Computed values

| Formula | Case | Theory | Remark | VBM depth below vacuum [eV] |
|---|---|---|---|---|
| BiSb3SeTe5 | 2D slab | PBE | doubtful | 5.00 |